indium gallium zinc oxide in P2/m, #10, vacancy–aluminum complex (VIn–AlZn), Ga and Zn ordered in rows, charge -1, spin 1/2, on the In site with 6 O at a mean 2.19 Å, about Cs symmetry, nucleus: In with 6 O at 2.11 to 2.29 Å, 3.97 Å from the atom with the most spin, mean of 2 alike by DD-PBE0 on HSE06 geometries => quadrupole coupling eQVzz/h of ¹¹⁵In -134 MHz, net spin on the atom (in its Voronoi cell) 0.000 electrons